Compound  Symmetry  Case  Theory  Remark  Activation energy for diffusion including vacancy formation in the ruthenium-rich limit [eV]  Activation energy for diffusion including vacancy formation in the aluminum-rich limit [eV]
Al3 Ru2  I4/mmm, No. 139  vacancy-mediated migration of Na, on Al's site, paired with a vacancy of Al, rich limits set by the pure elements or spontaneous vacancies, ignoring other compounds  r2SCAN  this method missed its lab check; an upper bound; diffusion in real samples may be far faster  3.05  4.33